Simulation summary

gaseous GaCl(OMe) (name: chloro(methoxo)gallium) was studied in r2SCAN-D4//ωB97X-D3(BJ) (remark: not checked against measurements), where its vertical ionization energy equals 8.82 eV, its adiabatic ionization energy equals 7.91 eV, its vertical electron affinity equals 1.88 eV, its adiabatic electron affinity equals 2.55 eV and its anion vertical detachment energy equals 3.13 eV.
gaseous CF3C≡CF (name: tetrafluoropropyne) was studied in CCSD(T)//ωB97X-D3(BJ), where its vertical ionization energy equals 12.17 eV, its adiabatic ionization energy equals 11.71 eV and its adiabatic electron affinity equals 0.80 eV.